Calculated properties

Task: estimate the HISS result for Co_Ga in cubic gallium(III) phosphide (spin magnetic moments of 2 and 3 μB in charge states 0 and -1, respectively) (remark: depends on the cell's size).
Answer: mass-weighted structural difference ΔQ = (Σ mi ΔR_i²)^½ between charge states 0 and -1 0.85 amu^½ Å and maximum displacement of any atom between the q = 0 and q = -1 geometries 0.04 Å

Q: What does RPBE//rev-vdW-DF2 give for the reaction tmm* → CH2C(CH)CH2* + H* on Hf/N-terminated HfN(100) (tmm: trimethylenemethane) (remark: not checked against measurements)?
A: The ΔEr (each adsorbed species calculated separately) is 0.84 eV.

Task: estimate the HSE06 on r2SCAN geometries result for an O atom (of a hydroxyl; neighbours In at 2.17 Å (which has 6 O), In at 2.21 Å (5 O), In at 2.38 Å (6 O); H at 0.971 Å; 0.97 Å from the defect) at interstitial H (charge +1; as a hydroxyl; nearest metals In at 2.7 Å, In at 2.7 Å, In at 2.7 Å, In at 3.2 Å and In at 3.8 Å) in non-crystalline In2O3 (remark: such values missed their lab check; a learned potential made the glass; the structure isn't a minimum in HSE06).
Answer: ¹⁷O QCC (C_Q) -6.18 MHz and electric-field-gradient (EFG) asymmetry η 0.46

Q: What does PBE0-D3(BJ)/SMD//B3LYP-D4 give for Si–H bond breaking in the silicon cluster model SiH2(SiH3)–H by the F⁻ anion and NH4⁺ cation in aqueous solution (3 extra explicit H2O, [preassociated etchant] = 1 M, associative mechanism) (remark: this method missed its lab check)?
A: The Gibbs free energy of activation ΔG‡ at 25 °C for the greatest climb from the reactants or any previously reached minimum is 85.9 kJ mol⁻¹ and the lg(k/s⁻¹) per bond from Eyring theory at 25 °C and c(preassociated etchant) = 1 mol/L is -2.3.